Simulation summary

We ran EAM (force field) on the (001) surface of Pd4Ag3 (space group I4/mmm) (14.0 Å film) and found that its surface energy per unit area is 0.87 J m-2.

We ran HSE06 on the (101) SrNi4In2 surface (space group I4/mcm) (8.3 Å thick) (remark: doubtful: it includes the strain energy of another functional's geometry) and found that its surface energy per unit area is 1.08 J m-2.